compound	symmetry	case	method	remark	result
surface reaction HCOOH* → HCOO* + H* over Ru(0001) at a chd coverage of 1.3 per nm²	-	1.59 nm² cell, chd: 1,3-cyclohexadiene	harmonic transition-state theory on r2SCAN+rVV10//rev-vdW-DF2	the same calculation in rev-vdW-DF2 missed its lab check on clean surfaces' barriers; the search may have missed a lower arrangement of the layer	log10 of the forward rate constant in s⁻¹ (200 °C) 12.8; log10 of the forward rate constant in s⁻¹ (300 °C) 12.9; log10 of the forward rate constant in s⁻¹ (400 °C) 12.9; log10 of the backward rate constant in s⁻¹ (300 °C, per site at unit coverages) 0.7
gaseous Sn(SH)3	-	name: tris(sulfanyl)tin	G0W0@ωB97X-D3(BJ)//ωB97X-D3(BJ)	not checked against measurements	binding energy of occupied level 13 (counted from the highest, with levels of like energy grouped) 22.3 eV; binding energy of occupied level 14 (counted from the highest, with levels of like energy grouped) 22.9 eV
pristine GaAs(110)	-	Mo atom (bonded to 6 F, and to As of the surface) of intact adsorbed MoF6, coverage = 0.74/nm2	HSE06 ΔSCF on r2SCAN+rVV10 geometries	its lab check passed, but had no case like this; its calibration, in a metal, may not carry over; less sure, as electrons probably drifted into a level that the hole pulls down; functionals disagree widely; less sure for a transition metal in a compound	core-level Mo 3d5/2 binding energy (from the vacuum level of the adsorbate-free surface, calibrated to one measured line) 238.41 eV
amorphous GaZnO_x (Ga/Zn = 1/5)	-	Zn atom (bonded to 4 O; 3.43 Å from the defect) at interstitial H (charge +1; as a hydroxyl; nearest metals Zn at 2.4 Å, Ga at 2.5 Å, Zn at 2.6 Å, Ga at 2.6 Å and Zn at 2.8 Å)	DFT (r2SCAN)	not checked against measurements; a learned potential made the glass; without the cell's charged background, about 0.2 eV higher per unit of positive charge; with the core hole its sign may differ	initial-state Zn 1s binding-energy shift (relative to its element's mean in the defect-free film) 0.24 eV; initial-state Zn 1s binding-energy shift (relative to the same atom without the defect) 0.09 eV
Si0.5Ge0.5(100), with OH on each dimer's Si and H on its Ge, on alternate sides of the row	-	Ti atom (in Cl3Ti; bonded to 3 Cl, and to O of the surface) of the adsorbed product of the step O-H* + TiCl4 → O-TiCl3* + HCl, coverage 0.82 per nm²	HSE06 ΔSCF on r2SCAN+rVV10 geometries	its lab check passed, but had no case like this; one random arrangement of the alloy; its calibration, in a metal, may not carry over; the product may have lower forms; less sure, as electrons probably drifted into a level that the hole pulls down; less sure for a transition metal in a compound	core-level Ti 2p3/2 binding energy (from the vacuum level of the adsorbate-free surface, calibrated to one measured line) 461.45 eV
amorphous In-Ga-Zn oxide (In:Ga:Zn = 3:1:2)	-	O atom (bonded to 1 Ga and 3 Zn; 3.06 Å from the defect) at an O vacancy holding two H (charge 0; as two H on metals; the missing O was bonded to 2 In, 1 Ga and 1 Zn; nearest metals In at 2.0 Å, In at 2.2 Å, Ga at 2.3 Å, Zn at 2.8 Å and Ga at 3.3 Å)	DFT (r2SCAN)	such values missed their lab check; a learned potential made the glass; includes a lasting rearrangement of the glass	quadrupole coupling C_Q of ¹⁷O -2.58 MHz; field-gradient asymmetry η 0.78
monoclinic hafnium(IV) oxide	-	(Nb(Hf) + N(i)) complex, ground-state structure at each charge state q	DFT (r2SCAN)	not checked against measurements	relaxation volume (charge +2, Fermi level at the valence band top) 0.0 Å³; relaxation volume (charge +2, Fermi level at the conduction band bottom) 1.7 Å³; slope of the formation energy with tensile biaxial strain in the (001) plane (charge +2, Fermi level at the valence band top) -35 meV/%; slope of the formation energy with tensile strain under uniaxial stress along [100] (charge +2, Fermi level at the valence band top) 57 meV/%
Si3N4/GaN system (polar GaN orientations)	-	N atom (bonded to 2 Si at 1.73 Å and 1 Ga at 1.94 Å; 2.6 Å from the defect's centre; 1.2 Å into the amorphous Si3N4 from the interface at the Ga face (0001) of GaN) at an N vacancy (charge 0; spin moment 1 μB; 3.4 Å into the amorphous Si3N4 from the interface at the Ga face (0001) of GaN) in a stack	hybrid DFT (HSE06)	one small model of the interface	intrinsic-atomic-orbital (IAO) charge of N (ground state) -1.05 e
uncovered (111) face of iridium	-	band of the symmetric Ir-Si stretch of SiH bonded to three Ir (one mode per cell) at the reacting site after the step SiH3* → SiH2* + H* (earlier: SiH4 dissociates at its bond to H), lateral cell size 1.0 nm²	DFT (PBEsol)	not checked against measurements; one H had left the Si atom beforehand, which the equation doesn't show; the product may have lower forms	infrared intensity (per cell, field normal to the surface) 5.6 km/mol
amorphous Ga-Zn oxide (Ga:Zn = 2:1)	-	Ga atom (bonded to 5 O at 1.84 to 2.30 Å), defect-free, quenched sample 8	HSE06 on r2SCAN geometries	such values missed their lab check; a learned potential made the glass	quadrupole coupling C_Q of ⁷¹Ga -15.2 MHz
β-gallium sesquioxide	C2/m	(Ca(Ga) + Si(Ga)) complex, charge +1, spin 1/2, on the Ga site with 4 O at a mean 1.84 Å and the Ga site with 6 O at a mean 2.00 Å, about C1 symmetry, nucleus: Si with 4 O at 1.62 to 1.66 Å, part of the defect, 4.82 Å from the atom with the most spin	hybrid DFT (HSE06)	the isotropic part lacks core polarization	isotropic ²⁹Si hyperfine coupling a 0.09 MHz; axial ²⁹Si hyperfine coupling b (A∥ = a + 2b) -0.13 MHz
molybdenum monophosphide (MoP)	P-6m2	Ag diffusion by exchange with a vacancy, substitutional on the Mo site, paired with a Mo vacancy, chemical potentials limited by the elemental phases or spontaneous vacancy formation, competing compounds neglected	RPBE on r2SCAN geometries	the same calculation in r2SCAN missed its lab check; a structure wasn't relaxed in its final electronic state; diffusion in real samples may be far faster	activation energy of diffusion with equilibrium vacancies (Mo-rich) 5.57 eV; activation energy of diffusion with equilibrium vacancies (P-rich) 4.31 eV
hafnium zirconate (HfZrO4)	Pc	point defect W(Hf), polar orthorhombic phase, Hf and Zr in alternate (001) planes, charge -2, spin 1, about C1 symmetry, nucleus: W with 6 O at 2.07 to 2.28 Å and 1 Zr at 2.87 Å, part of the defect and with the most spin	r2SCAN on HSE06 geometries	this charge is never the stable one	net spin on the atom (in its Voronoi cell) 1.532 electrons
dissociation of adsorbed H2O2 into adsorbed OOH and H on Cl-precovered Rh(111) (6.0 Cl atoms per nm²)	-	simulation cell of 1.01 nm² in the surface plane	harmonic transition-state theory on optB88-vdW//rev-vdW-DF2	the same calculation in rev-vdW-DF2 missed its lab check on clean surfaces' barriers; any barrier to entering the layer is left out	log10 of the reaction probability per collision from the gas (300 °C, if the layer doesn't block it) -2.6
gaseous CoCp(CO)(NMe3)	-	name: carbonyl(cyclopentadienyl)(trimethylamine)cobalt	ωB97M-V without VV10//ωB97X-D3(BJ)	a ground state's spin is unsure	dipole moment 4.52 D
w-aluminium nitride	-	point defect Ru(Al), q = -2, S = 3/2, n_def = 1×10²⁰ cm⁻³, without phonon–carrier scattering, orientational average	HSE06 (partly with r2SCAN force constants) + T-matrix and Boltzmann transport	the same calculation in r2SCAN missed its lab check on dopants that give free carriers; the defect's scattering is probably a little low; leaves out scattering by the defect's spin or reorientation	reduction of the lattice thermal conductivity at 300 K 68 %; added thermal resistivity at 300 K 6.2 m K/kW
bare rutile SnO2(110) after adsorption of 6.2 H per nm²	-	lateral cell area of 1.29 nm²	r2SCAN+rVV10	a rebuilt layer, which a real surface needn't reach; electrons probably enter the slab's conduction band, so it's sensitive to the cell and method; sensitive to the slab's thickness	mean Bader charge (added H bonded to 1 O) 0.60 e; mean H-O bond length (added H bonded to 1 O) 0.970 Å
Nb	Im-3m	in shear on (110) along [001], other stresses relaxed	DFT (r2SCAN)	the structure may change to another form before the highest stress; past the first instability in r2SCAN	volume change (at 35% shear strain) 3.1 %; volume change (at 38.5% shear strain) 3.8 %; volume change (at 40.2% shear strain) 4.0 %; volume change (at 42% shear strain) 4.4 %
(0001)-oriented SiO2 in the α-quartz phase with an uncovered, siloxane-bridged surface	-	reaction WF6 → WF5* + F* (dissociative adsorption), periodic cell with a 1.44 nm² cross section	r2SCAN+rVV10	this method missed its lab check on barriers; another bond may react more easily; may be largely strain	reverse barrier 0.08 eV
monoclinic zirconium(IV) oxide	-	(Ge(Zr) + N(O)) complex, charge +1, on the O site with 3 Zr at 2.05 to 2.16 Å, atom: Ge with 4 O at 1.79 to 1.98 Å and 1 N at 1.88 Å, part of the defect	HSE06 ΔSCF on r2SCAN geometries	such values missed their lab check	core-level Ge 2p binding-energy shift (relative to Ge on Zr's site at charge 0) -0.07 eV
indium gallium zinc oxide (InGaZnO4)	P2/m	(N(O) + Sn(In)) complex, cation-ordered, In site with 6 O neighbours (mean 2.19 Å) and O site with 3 In + 1 Zn neighbours (mean 2.12 Å), moment 2 μB in charge state +2 and 1 μB in charge state +1, metastable configuration at charge +1	HISS + one-dimensional multiphonon theory with HSE06 coupling	one charge is never the lowest (negative U); the pair isn't bound at some charges; such values missed their lab check badly, and real capture can be far faster	direct multiphonon capture cross-section at 300 K (hole capture at charge +1) 3.1e-18 cm²
bare NiSi(010), in the setting Pnma, whose b is the shortest axis	-	recoil ejection of Ni from the surface, out-of-plane outward kick to Ni, recoil energy 7.637 eV, surface bonds 3 Ni-Ni and 4 Ni-Si, 0.03 Å below the highest atom, 1.13 nm² cell, T 0 K, one MD run	r2SCAN molecular dynamics	-	gain in potential energy (at 109.9 fs) 5.79 eV; gain in potential energy (at 141.7 fs) 6.09 eV; gain in potential energy (at 185.42 fs) 6.25 eV
boron nitride (BN)	P63mc	wurtzite phase, under uniaxial tensile stress in the [2-1-10] direction	RPBE	-	true tensile stress (at 15% tensile strain) 78.4 GPa
Si3H8(ads) → SiH3SiHSiH3(ads) + H(ads) on TiSi2(111) (C54 phase, Si termination, I precoverage 5.9 nm⁻²)	-	simulation cell of 1.36 nm² in the surface plane	RPBE//rev-vdW-DF2	it may split as it lands; the layer has a lower arrangement that the search missed; the reactant is unbound in this method, so this means little	activation barrier from the adsorbed reactant 1.78 eV